Simulation summary

Y2ScInAl8N12 (No. 8) by r2SCAN meta-GGA => hole eff. mass (directional harmonic avg.) 1.469 m0, energy relative to the composition-weighted average of YScAl4N6 and YInAl4N6 in their Cm forms -1.634 meV/atom